First-principles data

According to DFT-HSE06, ordered Cd₀.₂Zn₀.₈O (R3m) has a calculated band-gap energy of 1.68 eV.